DFT results

Calculations on In₅N₂PSb₂ in Cm with SevenNet-l3i5 (machine-learned potential) yield a volume of 24.5 Å^3/atom.
With GGA-PBEsol, we obtain for Zn₂Ga₃AlO₈ in R3̄m ((0001) in-plane biaxial strain of -1.5%) a lowest zone-center optical phonon frequency (negative if imaginary) of 122.3 1/cm, an orientationally averaged electronic relative permittivity ε_r,∞ of 4.004, a directionally averaged long-wavelength refractive index of 2.001 and a n_e − n_o of -0.004.
With PET-OMat-S (machine-learned potential), we obtain for Hf₂Ti₂Al₃ in P6/mmm a volume of 17.8 Å^3/atom.
Calculations on Ni₂CuGa in P4/mmm with r2SCAN+SOC yield a mean density of states in a window of roughly ±0.2 eV centred on E_F of 0.312 states/eV per atom.
Calculations on Zn₃Al in I4/mmm with HISS yield a mean density of states in a window of roughly ±0.2 eV centred on E_F of 0.264 states/eV per atom and a Fermi-surface average of v_F of 14.86 10⁵ m/s.
With optB88-vdW, we obtain for D022 NbAl3 in I4/mmm (-2.4% biaxial strain in the (110) plane) a mean density of states in a window of roughly ±0.2 eV centred on E_F of 0.155 states/eV per atom, a Fermi-surface average of v_F of 2.816 10⁵ m/s, a strain-induced change in total energy of 18.89 meV/atom and an avg. in-plane stress (+ = tension) of -8.224 GPa.
Calculations on CuNiH₃ in Pm3̄m with r²SCAN yield a volume of 6.5 Å^3/atom.
Calculations on Zr2Ti3VO2 in Imm2 (-1.2% uniaxial strain along [010]) with PET-MAD-S 1.6 (machine-learned potential) yield a lowest zone-center optical phonon frequency (negative if imaginary) of 113.9 1/cm.
Calculations on h-boron nitride in P6₃/mmc (+3% shear deformation between [0001] and [11̄00]) with TASK yield a computed energy gap of 5.81 eV. Experimentally, unstrained BN (hexagonal, P63/mmc) has a band gap of 6.4 eV (approximate).
With HSE06+D3, we obtain for SrCaI₄ in P2/m a computed E_g^dir of 4.721 eV.
With GGA-PBEsol, we obtain for MoPt2Au2 in P-3m1 an elastic stiffness constant C33 of 313.0 GPa, an elastic stiffness constant C44 of 35.12 GPa, a Poisson's ratio (Voigt–Reuss–Hill average) of 0.396, a polycrystalline longitudinal sound velocity of 3.946 km/s, a speed of sound (shear waves, polycrystal) of 1.635 km/s and a Debye temperature from elastic constants of 219.3 K.
With revTPSS, we obtain for Zr3S2Se4 in P3m1 a m_e* of 0.52 m₀.